Relaxed structures from a DFT study of a Ga vacancy near the interface of pseudomorphic Al0.5Ga0.5N on GaN(0001)

They can include metastable forms and reference structures, such as a clean host or a free molecule. Learned potentials proposed many of the starting structures, and made any amorphous part.

A periodic cell (Al40Ga119N160, charge +1), relaxed in r2SCAN:
319
Lattice="12.7344 0 0 0 11.0283 0 0 0 25.6158" pbc="T T T"
N 3.168 1.863 0.687
N 9.528 1.858 0.698
N 12.716 1.858 0.731
N 1.565 4.613 0.683
N 7.896 4.603 0.744
N 11.111 4.611 0.739
N 3.165 7.39 0.736
N 6.343 7.384 0.702
N 9.528 7.372 0.738
N 12.712 7.367 0.683
N 1.571 10.135 0.721
N 4.761 10.143 0.683
N 11.123 10.126 0.684
N 7.944 10.152 0.736
N 6.339 1.915 0.8
N 4.73 4.684 0.807
Ga 1.58 0.944 1.349
Ga 4.745 0.945 1.347
Ga 11.122 0.933 1.339
Ga 9.515 3.689 1.346
Ga 1.568 6.445 1.323
Ga 7.931 6.455 1.337
Ga 11.129 6.453 1.348
Ga 3.167 9.235 1.335
Ga 6.348 9.23 1.33
Ga 9.539 9.218 1.344
Ga 12.713 9.203 1.33
Ga 7.941 0.96 1.366
Ga 3.148 3.698 1.386
Ga 12.719 3.697 1.35
Ga 6.277 3.756 1.423
Ga 4.751 6.526 1.445
N 1.573 0.898 3.303
N 4.765 0.923 3.307
N 11.123 0.924 3.301
N 7.931 0.954 3.325
N 3.102 3.611 3.287
N 9.49 3.682 3.312
N 12.71 3.687 3.306
N 1.626 6.438 3.281
N 7.888 6.438 3.3
N 11.125 6.44 3.306
N 3.179 9.208 3.288
N 6.356 9.214 3.288
N 9.536 9.202 3.3
N 12.719 9.182 3.29
N 6.137 3.766 3.605
Ga 3.272 7.34 3.835
Ga 3.166 1.836 3.919
Ga 12.73 1.84 3.923
Ga 1.615 4.593 3.909
Ga 11.129 4.6 3.932
Ga 0.011 7.349 3.923
Ga 6.244 7.352 3.851
Ga 9.526 7.367 3.928
Ga 1.576 10.096 3.924
Ga 4.762 10.113 3.927
Ga 7.95 10.112 3.934
Ga 11.139 10.11 3.932
Ga 6.329 1.781 4.017
Ga 9.543 1.838 3.953
Ga 7.981 4.651 4.005
N 5.114 4.508 4.189
N 4.98 4.45 5.582
N 3.222 7.298 5.812
N 6.366 7.311 5.825
N 6.4 1.749 5.94
N 0.019 1.818 5.884
N 3.211 1.796 5.88
N 9.566 1.814 5.905
N 1.627 4.579 5.87
N 8.008 4.574 5.923
N 11.168 4.577 5.887
N 0.017 7.331 5.878
N 9.559 7.329 5.881
N 1.607 10.076 5.882
N 4.784 10.076 5.88
N 7.973 10.067 5.887
N 11.155 10.089 5.888
Ga 3.18 3.617 6.449
Ga 4.797 6.407 6.447
Ga 1.6 0.886 6.519
Ga 4.782 0.868 6.549
Ga 11.166 0.897 6.528
Ga 6.476 3.571 6.534
Ga 9.602 3.647 6.547
Ga 0.024 3.654 6.516
Ga 1.612 6.414 6.491
Ga 7.97 6.424 6.522
Ga 11.158 6.415 6.52
Ga 0.011 9.168 6.521
Ga 3.198 9.15 6.498
Ga 6.374 9.157 6.505
Ga 9.569 9.163 6.527
Ga 8.002 0.857 6.554
N 3.229 3.66 8.402
N 1.612 6.414 8.446
N 4.794 6.375 8.401
N 1.611 0.895 8.472
N 4.791 0.885 8.488
N 7.982 0.886 8.499
N 11.162 0.898 8.48
N 6.39 3.644 8.463
N 0.026 3.655 8.47
N 9.575 3.651 8.49
N 7.972 6.413 8.468
N 11.158 6.412 8.475
N 0.015 9.169 8.473
N 3.201 9.152 8.455
N 6.379 9.155 8.459
N 9.567 9.166 8.48
Ga 0.018 1.816 9.116
Ga 3.203 1.818 9.099
Ga 6.385 1.8 9.124
Ga 9.575 1.812 9.13
Ga 1.623 4.577 9.084
Ga 4.8 4.561 9.105
Ga 7.985 4.576 9.114
Ga 11.168 4.576 9.121
Ga 0.02 7.332 9.106
Ga 3.202 7.316 9.09
Ga 6.378 7.32 9.097
Ga 9.568 7.33 9.118
Ga 1.609 10.081 9.108
Ga 4.788 10.072 9.112
Ga 7.971 10.072 9.124
Ga 11.16 10.088 9.118
N 1.615 4.577 11.04
N 3.2 7.327 11.047
N 6.374 7.33 11.048
N 0.011 1.82 11.07
N 3.198 1.829 11.05
N 6.377 1.819 11.072
N 9.566 1.821 11.076
N 4.788 4.574 11.053
N 7.973 4.579 11.062
N 11.157 4.577 11.073
N 0.018 7.335 11.059
N 9.559 7.332 11.071
N 1.605 10.089 11.064
N 4.788 10.089 11.061
N 7.965 10.085 11.075
N 11.156 10.093 11.069
Ga 1.607 0.903 11.698
Ga 4.782 0.9 11.709
Ga 7.972 0.899 11.708
Ga 11.155 0.901 11.72
Ga 0.02 3.662 11.698
Ga 3.195 3.659 11.71
Ga 6.382 3.659 11.704
Ga 9.563 3.659 11.717
Ga 1.605 6.413 11.702
Ga 4.787 6.413 11.7
Ga 7.966 6.416 11.712
Ga 11.158 6.419 11.704
Ga 0.012 9.172 11.712
Ga 3.196 9.168 11.697
Ga 6.373 9.167 11.713
Ga 9.564 9.173 11.708
N 1.632 0.928 13.649
N 0.042 3.687 13.65
N 4.813 6.44 13.649
N 3.221 9.196 13.648
N 4.749 0.891 13.673
N 7.996 0.927 13.658
N 11.119 0.892 13.682
N 3.16 3.65 13.672
N 6.404 3.685 13.653
N 9.526 3.65 13.68
N 1.569 6.405 13.668
N 7.932 6.406 13.675
N 11.181 6.443 13.654
N 6.341 9.16 13.676
N 9.588 9.199 13.658
N 12.71 9.163 13.676
Ga 0.01 1.831 14.276
Al 3.19 1.83 14.263
Ga 6.373 1.829 14.277
Al 9.556 1.83 14.266
Al 1.599 4.588 14.263
Ga 4.783 4.587 14.278
Al 7.965 4.588 14.265
Ga 11.152 4.588 14.276
Al 0.007 7.343 14.262
Ga 3.191 7.343 14.275
Al 6.372 7.343 14.266
Ga 9.557 7.344 14.278
Ga 1.6 10.101 14.274
Al 4.78 10.1 14.262
Ga 7.965 10.1 14.279
Al 11.149 10.101 14.266
N 3.152 1.818 16.158
N 9.518 1.818 16.161
N 0.031 1.855 16.234
N 6.396 1.855 16.235
N 1.56 4.575 16.158
N 4.805 4.611 16.235
N 7.926 4.575 16.16
N 11.173 4.611 16.235
N 6.334 7.331 16.16
N 12.703 7.33 16.158
N 3.214 7.368 16.233
N 9.58 7.367 16.236
N 1.623 10.126 16.233
N 4.743 10.089 16.158
N 7.988 10.125 16.237
N 11.11 10.088 16.161
Al 1.597 0.922 16.803
Ga 4.767 0.914 16.809
Al 7.962 0.922 16.805
Ga 11.134 0.914 16.808
Al 0.005 3.679 16.803
Ga 3.176 3.671 16.808
Al 6.371 3.678 16.805
Ga 9.542 3.671 16.81
Ga 1.584 6.427 16.808
Al 4.78 6.435 16.805
Ga 7.95 6.427 16.81
Al 11.147 6.435 16.803
Al 3.188 9.193 16.802
Ga 6.358 9.185 16.81
Al 9.554 9.192 16.805
Ga 12.727 9.184 16.807
N 1.623 0.947 18.698
N 7.987 0.947 18.701
N 0.029 3.704 18.699
N 6.396 3.703 18.7
N 4.806 6.46 18.7
N 11.171 6.459 18.699
N 3.215 9.217 18.698
N 9.579 9.216 18.701
N 4.739 0.908 18.77
N 11.104 0.908 18.769
N 3.147 3.665 18.769
N 9.511 3.665 18.771
N 1.555 6.421 18.768
N 7.92 6.42 18.772
N 6.33 9.178 18.771
N 12.697 9.178 18.767
Ga 0.001 1.849 19.338
Al 3.174 1.844 19.341
Al 9.539 1.844 19.342
Ga 6.369 1.852 19.344
Al 1.582 4.599 19.34
Ga 4.777 4.607 19.341
Al 7.946 4.599 19.344
Ga 11.142 4.606 19.34
Ga 3.186 7.364 19.339
Al 6.357 7.357 19.342
Ga 9.551 7.363 19.341
Al 12.723 7.356 19.337
Ga 1.594 10.121 19.337
Al 4.765 10.116 19.34
Ga 7.96 10.123 19.342
Al 11.131 10.114 19.337
N 3.14 1.834 21.237
N 9.501 1.833 21.24
N 1.547 4.587 21.236
N 7.907 4.588 21.242
N 6.322 7.345 21.238
N 12.687 7.343 21.232
N 4.731 10.106 21.236
N 11.095 10.102 21.232
N 0.019 1.87 21.302
N 6.386 1.877 21.311
N 4.795 4.629 21.307
N 11.158 4.625 21.306
N 3.205 7.385 21.303
N 9.567 7.383 21.308
N 1.613 10.142 21.301
N 7.978 10.146 21.309
Al 1.585 0.938 21.869
Ga 4.758 0.933 21.876
Al 7.947 0.942 21.881
Ga 11.121 0.928 21.869
Ga 3.167 3.688 21.877
Al 6.354 3.698 21.886
Ga 9.525 3.687 21.879
Al 12.725 3.692 21.871
Ga 1.572 6.442 21.869
Ga 7.937 6.44 21.88
Al 11.134 6.449 21.871
Al 4.768 6.451 21.873
Al 3.177 9.209 21.869
Ga 6.348 9.2 21.872
Al 9.542 9.208 21.871
Ga 12.714 9.199 21.865
N 4.733 0.928 23.843
N 11.088 0.92 23.832
N 1.615 0.964 23.765
N 7.967 0.971 23.786
N 0.017 3.716 23.768
N 3.141 3.684 23.845
N 6.37 3.728 23.795
N 9.487 3.68 23.849
N 1.545 6.434 23.832
N 4.795 6.477 23.773
N 11.16 6.471 23.77
N 3.207 9.234 23.767
N 6.319 9.191 23.837
N 9.568 9.231 23.771
N 12.684 9.189 23.826
N 7.903 6.428 23.852
Al 3.166 1.861 24.409
Ga 6.35 1.881 24.426
Al 9.53 1.857 24.41
Ga 12.723 1.86 24.393
Al 1.571 4.612 24.405
Ga 4.753 4.641 24.43
Al 7.924 4.61 24.431
Ga 11.128 4.615 24.397
Ga 3.175 7.379 24.391
Al 6.342 7.373 24.409
Ga 9.539 7.374 24.394
Al 12.715 7.369 24.398
Ga 1.579 10.135 24.385
Al 4.759 10.134 24.4
Ga 7.947 10.138 24.395
Al 11.124 10.127 24.399

A periodic cell (Al40Ga119N160, charge +4, net moment 1 μB), relaxed in HSE06:
319
Lattice="12.7344 0 0 0 11.0283 0 0 0 25.6158" pbc="T T T"
N 0 1.826 0.715
N 3.18 1.776 0.655
N 6.369 1.804 0.7
N 9.542 1.819 0.673
N 1.56 4.599 0.663
N 4.796 4.566 0.721
N 7.96 4.581 0.664
N 11.141 4.584 0.718
N 6.322 7.297 0.731
N 9.538 7.337 0.723
N 12.72 7.341 0.673
N 1.591 10.087 0.72
N 4.772 10.079 0.68
N 7.948 10.078 0.725
N 11.13 10.099 0.672
Ga 3.171 3.645 0.758
N 3.195 7.316 0.764
Ga 1.575 0.896 1.296
Ga 4.789 0.883 1.28
Ga 7.968 0.89 1.317
Ga 11.128 0.902 1.306
Ga 6.392 3.638 1.265
Ga 9.544 3.654 1.297
Ga 12.719 3.658 1.301
Ga 1.566 6.438 1.294
Ga 7.951 6.409 1.317
Ga 11.132 6.425 1.317
Ga 3.186 9.178 1.316
Ga 6.358 9.153 1.315
Ga 9.551 9.176 1.325
Ga 12.711 9.181 1.296
Ga 4.753 6.361 1.365
N 6.589 3.537 3.202
N 1.587 0.929 3.275
N 4.793 0.892 3.268
N 7.965 0.886 3.29
N 11.147 0.926 3.282
N 0.012 3.671 3.277
N 9.554 3.659 3.277
N 7.946 6.421 3.298
N 11.134 6.428 3.29
N 1.567 6.47 3.277
N 6.354 9.128 3.295
N 3.186 9.194 3.294
N 9.553 9.182 3.292
N 12.714 9.207 3.272
N 4.725 6.253 3.513
Ga 6.385 1.778 3.933
Ga 9.551 1.824 3.922
Ga 12.717 1.836 3.937
Ga 8.005 4.614 3.934
Ga 11.1 4.6 3.918
Ga 9.547 7.357 3.929
Ga 12.667 7.407 3.931
Ga 4.805 10.049 3.941
Ga 1.554 10.082 3.923
Ga 7.965 10.078 3.921
Ga 11.123 10.124 3.928
Ga 3.199 1.474 4.027
Ga 1.286 4.796 4.037
Ga 6.413 7.331 4.003
Ga 3.086 7.42 3.983
N 4.348 5.086 4.155
N 4.49 4.965 5.405
N 6.37 1.841 5.878
N -0.001 1.863 5.881
N 3.202 1.867 5.86
N 9.554 1.858 5.88
N 1.562 4.636 5.884
N 7.976 4.627 5.882
N 11.155 4.618 5.871
N 3.146 7.429 5.901
N 6.407 7.404 5.922
N 9.555 7.361 5.883
N 12.731 7.379 5.878
N 4.78 10.14 5.887
N 7.97 10.118 5.877
N 11.142 10.127 5.88
N 1.586 10.152 5.871
Ga 3.135 3.695 6.45
Ga 8.009 0.892 6.543
Ga 11.142 0.925 6.538
Ga 9.606 3.683 6.544
Ga 11.143 6.456 6.544
Ga 4.783 6.622 6.536
Ga 9.563 9.197 6.539
Ga 12.725 9.219 6.542
Ga 1.554 0.938 6.559
Ga 4.801 0.928 6.572
Ga 6.657 3.535 6.629
Ga 12.702 3.676 6.565
Ga 1.573 6.499 6.577
Ga 7.985 6.466 6.572
Ga 6.391 9.243 6.562
Ga 3.169 9.265 6.559
N 3.216 3.713 8.378
N 4.781 6.45 8.443
N 1.602 0.947 8.48
N 4.782 0.94 8.486
N 7.964 0.937 8.48
N 11.15 0.938 8.477
N 0.01 3.693 8.486
N 6.38 3.692 8.474
N 9.56 3.694 8.478
N 11.15 6.45 8.483
N 1.596 6.456 8.489
N 7.969 6.45 8.496
N 0.009 9.212 8.479
N 3.188 9.217 8.488
N 6.371 9.215 8.492
N 9.557 9.207 8.482
Ga -0.001 1.853 9.148
Ga 3.193 1.869 9.121
Ga 9.564 1.853 9.143
Ga 1.605 4.617 9.12
Ga 4.778 4.623 9.116
Ga 3.184 7.378 9.142
Ga 6.382 7.376 9.141
Ga 9.565 7.375 9.149
Ga 12.733 7.378 9.147
Ga 1.592 10.13 9.15
Ga 11.149 10.128 9.139
Ga 6.375 1.83 9.164
Ga 7.993 4.629 9.162
Ga 11.152 4.618 9.15
Ga 4.78 10.125 9.154
Ga 7.971 10.122 9.15
N 0.004 1.85 11.082
N 3.193 1.864 11.055
N 6.371 1.851 11.086
N 9.559 1.852 11.077
N 1.61 4.606 11.055
N 4.78 4.607 11.05
N 7.968 4.607 11.083
N 11.148 4.606 11.085
N 0.009 7.367 11.08
N 3.191 7.364 11.075
N 6.372 7.365 11.072
N 9.555 7.363 11.087
N 1.596 10.124 11.085
N 4.782 10.127 11.083
N 7.962 10.121 11.087
N 11.151 10.123 11.076
Ga 1.602 0.937 11.724
Ga 4.773 0.933 11.739
Ga 7.971 0.931 11.734
Ga 11.147 0.928 11.74
Ga 0.013 3.69 11.723
Ga 3.19 3.69 11.734
Ga 6.373 3.692 11.727
Ga 9.559 3.684 11.745
Ga 1.597 6.442 11.732
Ga 4.783 6.446 11.724
Ga 7.963 6.448 11.742
Ga 11.151 6.447 11.732
Ga 0.003 9.203 11.741
Ga 3.189 9.204 11.73
Ga 6.37 9.202 11.741
Ga 9.561 9.204 11.73
N 1.63 0.946 13.664
N 4.747 0.911 13.689
N 7.993 0.945 13.671
N 11.118 0.909 13.692
N 0.039 3.702 13.663
N 3.16 3.667 13.684
N 6.399 3.702 13.664
N 9.526 3.666 13.694
N 1.568 6.42 13.684
N 7.932 6.423 13.691
N 4.81 6.454 13.662
N 11.178 6.457 13.67
N 3.218 9.213 13.668
N 6.34 9.178 13.691
N 9.586 9.215 13.669
N 12.71 9.18 13.692
Ga 0.009 1.847 14.295
Al 3.187 1.845 14.284
Ga 6.373 1.847 14.298
Al 9.555 1.843 14.284
Al 1.597 4.601 14.282
Ga 4.782 4.603 14.3
Al 7.961 4.601 14.282
Ga 11.152 4.603 14.296
Al 0.005 7.357 14.281
Ga 3.19 7.358 14.295
Al 6.369 7.357 14.282
Ga 9.558 7.36 14.296
Ga 1.599 10.119 14.296
Al 4.777 10.115 14.282
Ga 7.966 10.116 14.297
Al 11.146 10.115 14.283
N 3.154 1.823 16.176
N 9.521 1.82 16.173
N 0.033 1.856 16.248
N 6.397 1.856 16.25
N 1.565 4.577 16.174
N 7.927 4.576 16.173
N 11.176 4.612 16.248
N 6.335 7.333 16.173
N 12.707 7.333 16.172
N 3.215 7.368 16.248
N 9.582 7.369 16.247
N 1.624 10.129 16.247
N 4.745 10.093 16.172
N 7.989 10.126 16.247
N 11.113 10.091 16.173
N 4.806 4.612 16.251
Al 1.6 0.923 16.813
Ga 4.767 0.914 16.818
Al 7.967 0.921 16.809
Ga 11.136 0.914 16.812
Al 0.009 3.68 16.813
Ga 3.176 3.672 16.821
Al 6.374 3.68 16.814
Ga 9.544 3.671 16.813
Ga 1.585 6.427 16.817
Al 4.783 6.436 16.814
Ga 7.952 6.428 16.813
Al 11.15 6.437 16.809
Al 3.191 9.194 16.809
Ga 6.36 9.185 16.813
Al 9.558 9.193 16.81
Ga 12.728 9.185 16.813
N 1.629 0.934 18.713
N 7.993 0.932 18.705
N 0.037 3.693 18.712
N 6.399 3.692 18.714
N 4.809 6.445 18.713
N 11.176 6.449 18.705
N 3.218 9.204 18.706
N 9.584 9.205 18.706
N 4.743 0.895 18.783
N 11.112 0.896 18.773
N 3.153 3.653 18.788
N 9.52 3.653 18.773
N 1.561 6.408 18.782
N 7.928 6.41 18.774
N 6.336 9.166 18.774
N 12.704 9.167 18.774
Ga 0.006 1.836 19.328
Al 3.179 1.829 19.34
Ga 6.379 1.835 19.329
Al 9.546 1.829 19.329
Al 1.587 4.587 19.341
Ga 4.784 4.594 19.338
Al 7.957 4.589 19.332
Ga 11.149 4.597 19.328
Al 6.365 7.344 19.332
Al 12.727 7.345 19.331
Ga 3.192 7.353 19.33
Ga 9.558 7.352 19.331
Ga 1.6 10.105 19.33
Al 4.771 10.096 19.333
Ga 7.967 10.106 19.331
Al 11.136 10.1 19.33
N 9.514 1.808 21.229
N 7.925 4.568 21.233
N 6.332 7.321 21.233
N 12.696 7.323 21.233
N 4.741 10.071 21.236
N 11.104 10.079 21.231
N 0.026 1.844 21.3
N 3.148 1.811 21.256
N 6.4 1.841 21.302
N 1.56 4.566 21.258
N 4.802 4.6 21.329
N 11.17 4.604 21.299
N 3.213 7.361 21.305
N 9.577 7.359 21.303
N 1.622 10.112 21.303
N 7.986 10.112 21.303
Al 1.584 0.903 21.843
Ga 4.777 0.891 21.835
Al 7.968 0.904 21.849
Ga 11.128 0.901 21.845
Al 6.383 3.662 21.842
Ga 9.542 3.658 21.843
Al 12.726 3.664 21.843
Ga 1.579 6.433 21.842
Al 4.78 6.437 21.847
Ga 12.718 9.176 21.846
Ga 3.173 3.66 21.85
Ga 7.948 6.42 21.852
Al 11.141 6.426 21.852
Al 3.186 9.181 21.856
Ga 6.361 9.168 21.855
Al 9.553 9.181 21.853
N 1.61 0.911 23.752
N 4.751 0.865 23.813
N 7.997 0.916 23.757
N 11.104 0.886 23.82
N 9.517 3.639 23.818
N 0.018 3.679 23.753
N 6.417 3.671 23.756
N 1.553 6.419 23.826
N 7.915 6.402 23.833
N 11.169 6.44 23.761
N 4.807 6.45 23.764
N 6.334 9.142 23.838
N 3.215 9.188 23.773
N 9.581 9.195 23.761
N 12.691 9.16 23.822
N 3.148 3.64 23.918
Al 3.179 1.755 24.316
Ga 6.381 1.808 24.345
Al 1.534 4.61 24.323
Ga 4.836 4.609 24.299
Al 9.545 1.82 24.372
Ga 12.725 1.822 24.353
Al 7.971 4.582 24.367
Ga 11.132 4.588 24.359
Ga 3.188 7.34 24.377
Al 6.361 7.332 24.401
Ga 9.548 7.344 24.367
Al 12.713 7.347 24.372
Ga 1.584 10.084 24.359
Al 4.777 10.075 24.376
Ga 7.964 10.091 24.368
Al 11.13 10.097 24.373

A periodic cell (Al40Ga119N160, charge +4, net moment 1 μB), relaxed in HSE06:
319
Lattice="12.7344 0 0 0 11.0283 0 0 0 25.6158" pbc="T T T"
N 3.161 1.778 0.655
N 9.527 1.832 0.684
N 12.723 1.824 0.717
Ga 3.136 3.647 0.713
N 1.528 4.599 0.652
N 4.753 4.582 0.692
N 7.91 4.588 0.718
N 11.114 4.59 0.725
N 6.341 7.321 0.721
N 12.728 7.341 0.676
N 9.547 7.358 0.723
N 1.598 10.078 0.729
N 4.768 10.095 0.689
N 7.943 10.118 0.737
N 11.132 10.106 0.675
N 6.341 1.876 0.778
N 3.21 7.308 0.774
Ga 1.562 0.887 1.302
Ga 4.766 0.897 1.298
Ga 7.945 0.93 1.342
Ga 11.114 0.907 1.313
Ga 6.312 3.716 1.339
Ga 9.518 3.662 1.311
Ga 12.694 3.655 1.3
Ga 1.573 6.43 1.293
Ga 4.79 6.366 1.337
Ga 7.967 6.437 1.322
Ga 11.135 6.433 1.322
Ga 3.193 9.166 1.335
Ga 6.36 9.176 1.314
Ga 9.546 9.2 1.331
Ga 12.711 9.179 1.3
N 1.569 0.882 3.277
N 4.77 0.908 3.278
N 11.119 0.929 3.285
N 7.891 0.988 3.311
N 12.705 3.648 3.275
N 9.489 3.672 3.284
N 1.608 6.418 3.272
N 11.153 6.429 3.293
N 8.001 6.454 3.288
N 3.223 9.097 3.311
N 6.368 9.154 3.287
N 9.542 9.223 3.295
N 12.719 9.188 3.273
N 6.123 3.956 3.485
N 4.905 6.088 3.485
Ga 9.529 1.841 3.944
Ga 12.703 1.81 3.944
Ga 11.067 4.598 3.927
Ga 9.582 7.392 3.936
Ga 12.701 7.389 3.935
Ga 1.582 10.015 3.93
Ga 4.806 10.036 3.948
Ga 7.953 10.138 3.934
Ga 11.132 10.127 3.935
Ga 3.163 1.435 4.046
Ga 6.301 1.869 3.988
Ga 7.999 4.673 3.975
Ga 1.236 4.769 4.04
Ga 3.196 7.26 3.986
Ga 6.473 7.359 3.976
N 5.154 4.815 4.092
N 4.921 4.681 5.5
N 0.012 1.839 5.881
N 3.201 1.84 5.866
N 6.371 1.857 5.898
N 9.563 1.851 5.887
N 1.607 4.606 5.863
N 8.007 4.625 5.894
N 11.169 4.601 5.872
N 3.207 7.349 5.896
N 0.027 7.354 5.876
N 6.418 7.382 5.894
N 9.581 7.369 5.883
N 1.614 10.112 5.872
N 4.791 10.121 5.884
N 7.973 10.13 5.88
N 11.161 10.117 5.882
Ga 3.193 3.679 6.431
Ga 7.987 0.926 6.547
Ga 11.144 0.917 6.544
Ga 6.449 3.683 6.501
Ga 11.161 6.443 6.543
Ga 4.827 6.499 6.502
Ga 0.006 9.198 6.544
Ga 3.2 9.206 6.548
Ga 9.569 9.206 6.541
Ga 1.565 0.905 6.564
Ga 4.815 0.912 6.573
Ga 9.587 3.677 6.553
Ga 12.719 3.653 6.564
Ga 1.607 6.47 6.57
Ga 8.009 6.461 6.565
Ga 6.399 9.222 6.555
N 3.23 3.7 8.366
N 6.373 3.698 8.428
N 4.799 6.425 8.427
N 1.609 0.928 8.482
N 4.79 0.926 8.484
N 7.971 0.932 8.482
N 11.158 0.927 8.48
N 0.022 3.681 8.482
N 9.571 3.685 8.483
N 1.61 6.44 8.481
N 7.983 6.446 8.488
N 11.162 6.44 8.481
N 0.018 9.198 8.478
N 3.201 9.194 8.479
N 6.381 9.201 8.484
N 9.564 9.202 8.482
Ga 0.008 1.84 9.148
Ga 9.568 1.846 9.141
Ga 3.203 1.856 9.113
Ga 6.384 1.853 9.13
Ga 1.62 4.601 9.113
Ga 4.797 4.605 9.119
Ga 7.98 4.608 9.129
Ga 11.158 4.607 9.147
Ga 0.013 7.363 9.143
Ga 3.206 7.355 9.129
Ga 6.39 7.361 9.129
Ga 9.573 7.367 9.145
Ga 1.607 10.11 9.145
Ga 4.792 10.113 9.146
Ga 7.975 10.119 9.145
Ga 11.158 10.117 9.139
N 3.198 1.856 11.05
N 1.617 4.596 11.05
N 0.01 1.841 11.082
N 6.375 1.85 11.068
N 9.565 1.844 11.077
N 4.784 4.598 11.055
N 7.97 4.6 11.065
N 11.155 4.599 11.083
N 0.018 7.358 11.077
N 3.2 7.353 11.067
N 6.377 7.357 11.065
N 9.562 7.357 11.084
N 1.604 10.114 11.081
N 4.788 10.118 11.078
N 7.967 10.114 11.083
N 11.158 10.115 11.077
Ga 1.609 0.928 11.719
Ga 4.783 0.929 11.727
Ga 7.97 0.927 11.723
Ga 11.151 0.921 11.738
Ga 0.018 3.683 11.72
Ga 3.196 3.682 11.732
Ga 6.38 3.685 11.72
Ga 9.56 3.68 11.734
Ga 1.606 6.433 11.726
Ga 4.79 6.437 11.721
Ga 7.968 6.437 11.73
Ga 11.157 6.44 11.728
Ga 0.01 9.195 11.738
Ga 3.198 9.194 11.724
Ga 6.376 9.194 11.735
Ga 9.564 9.198 11.726
N 1.633 0.941 13.662
N 4.751 0.907 13.683
N 7.994 0.941 13.665
N 11.121 0.905 13.692
N 0.042 3.698 13.663
N 3.163 3.662 13.685
N 6.403 3.698 13.662
N 9.527 3.663 13.688
N 1.572 6.415 13.683
N 7.935 6.418 13.686
N 4.813 6.45 13.662
N 11.182 6.454 13.669
N 3.222 9.208 13.665
N 6.343 9.174 13.688
N 9.588 9.212 13.668
N 12.713 9.176 13.692
Ga 0.012 1.843 14.292
Al 3.19 1.841 14.28
Ga 6.375 1.843 14.293
Al 9.555 1.84 14.278
Al 1.599 4.597 14.28
Ga 4.785 4.599 14.296
Al 7.964 4.598 14.278
Ga 11.154 4.599 14.292
Al 0.008 7.353 14.278
Ga 3.194 7.354 14.293
Al 6.372 7.353 14.278
Ga 9.56 7.356 14.291
Ga 1.603 10.114 14.292
Al 4.781 10.112 14.276
Ga 7.968 10.114 14.292
Al 11.148 10.111 14.28
N 3.155 1.821 16.175
N 9.52 1.819 16.171
N 0.033 1.855 16.249
N 6.397 1.856 16.249
N 1.565 4.576 16.175
N 7.927 4.576 16.172
N 11.175 4.611 16.247
N 6.336 7.333 16.172
N 12.708 7.332 16.172
N 3.216 7.367 16.249
N 9.582 7.369 16.246
N 1.625 10.127 16.247
N 4.746 10.093 16.171
N 7.99 10.126 16.246
N 11.113 10.09 16.173
N 4.805 4.611 16.251
Al 1.601 0.922 16.812
Ga 4.768 0.913 16.816
Al 7.966 0.922 16.808
Ga 11.135 0.914 16.811
Al 0.008 3.679 16.811
Ga 3.177 3.67 16.819
Al 6.374 3.679 16.812
Ga 9.543 3.67 16.81
Ga 1.585 6.427 16.815
Al 4.784 6.436 16.812
Ga 7.953 6.428 16.811
Al 11.15 6.436 16.807
Al 3.192 9.194 16.807
Ga 6.361 9.185 16.811
Al 9.557 9.193 16.808
Ga 12.728 9.185 16.81
N 1.627 0.936 18.715
N 7.991 0.936 18.707
N 0.033 3.695 18.714
N 6.397 3.694 18.715
N 4.809 6.448 18.716
N 11.173 6.451 18.706
N 3.218 9.207 18.707
N 9.581 9.208 18.708
N 4.741 0.898 18.785
N 11.107 0.899 18.775
N 3.15 3.655 18.792
N 9.516 3.655 18.775
N 1.559 6.41 18.783
N 7.926 6.413 18.776
N 6.335 9.169 18.777
N 12.701 9.17 18.775
Ga 0.002 1.838 19.327
Al 3.177 1.83 19.341
Ga 6.376 1.838 19.329
Al 9.541 1.833 19.333
Al 1.583 4.59 19.34
Ga 4.781 4.596 19.337
Al 7.954 4.592 19.331
Ga 11.143 4.599 19.328
Al 6.364 7.348 19.332
Al 12.724 7.347 19.33
Ga 3.19 7.356 19.328
Ga 9.556 7.355 19.332
Ga 1.598 10.106 19.328
Al 4.77 10.1 19.334
Ga 7.965 10.112 19.333
Al 11.134 10.103 19.33
N 9.506 1.815 21.239
N 7.919 4.574 21.236
N 6.332 7.328 21.237
N 12.691 7.327 21.235
N 4.738 10.079 21.242
N 11.1 10.084 21.234
N 0.02 1.847 21.302
N 3.145 1.812 21.262
N 6.394 1.85 21.306
N 1.552 4.57 21.261
N 4.795 4.605 21.335
N 11.16 4.609 21.303
N 3.21 7.367 21.305
N 9.573 7.366 21.308
N 1.618 10.115 21.305
N 7.982 10.124 21.31
Al 1.577 0.904 21.843
Ga 4.777 0.899 21.844
Ga 11.12 0.907 21.847
Ga 3.164 3.663 21.846
Al 6.379 3.668 21.844
Al 12.715 3.667 21.842
Ga 1.576 6.44 21.84
Al 4.778 6.445 21.844
Ga 12.714 9.181 21.847
Al 7.958 0.916 21.86
Ga 9.531 3.666 21.852
Ga 7.946 6.424 21.857
Al 11.137 6.431 21.853
Al 3.184 9.187 21.858
Ga 6.359 9.177 21.857
Al 9.548 9.189 21.856
N 1.6 0.911 23.754
N 4.752 0.879 23.831
N 7.976 0.938 23.778
N 11.091 0.894 23.824
N -0.001 3.682 23.753
N 6.407 3.684 23.762
N 9.496 3.652 23.836
N 1.552 6.428 23.826
N 7.915 6.405 23.845
N 11.167 6.447 23.765
N 4.808 6.463 23.762
N 3.215 9.194 23.778
N 6.332 9.157 23.843
N 9.573 9.208 23.766
N 12.686 9.165 23.826
N 3.132 3.643 23.924
Al 3.167 1.754 24.317
Al 1.512 4.618 24.314
Ga 4.821 4.62 24.283
Ga 6.368 1.84 24.382
Al 9.534 1.831 24.384
Ga 12.715 1.825 24.355
Al 7.949 4.59 24.393
Ga 11.117 4.596 24.364
Ga 3.189 7.345 24.378
Al 6.365 7.346 24.395
Ga 9.549 7.357 24.368
Al 12.712 7.353 24.375
Ga 1.582 10.083 24.366
Al 4.774 10.086 24.385
Ga 7.958 10.11 24.377
Al 11.126 10.104 24.377
